First-principles data

According to r²SCAN+rVV10, zinc gallium zirconium aluminum oxide glass (Zn0.5Ga0.23Zr0.16Al0.11O1.33) (remark: a learned potential made the glass) has a ρ of 5.109 g/cm³, an elastic modulus of 101.053 GPa, a mean number of nearest neighbours around a cation of 4.567, a bond length averaged over all bonds of 1.968 angstrom and an energy of formation ΔEf of -2.285 eV atom⁻¹.

At the hybrid DFT (HSE06) level, an O vacancy (V_O) in SiO2 glass (site-averaged) (remark: this method failed its lab check; a learned potential made the glass; HSE06 spreads holes too much in silica; often metastable) shows an acceptor ionization energy (-1/0) of 7.52 eV and a (-1/0) charge transition level below the CBM of -0.02 eV.